First-principles data

compound & functional & distance to the nearest Au atom (at its lowest site) [Å] & height above the clean surface's outermost atom (at its lowest site) [Å] & Bader charge (at its lowest site) [e] & magnitude of its Hirshfeld spin moment (at its lowest site) [μB] \\
\hline
one adsorbed S atom on an Au(100) substrate & r²SCAN+rVV10 & 2.50 & 1.35 & -0.37 & 0.00 \\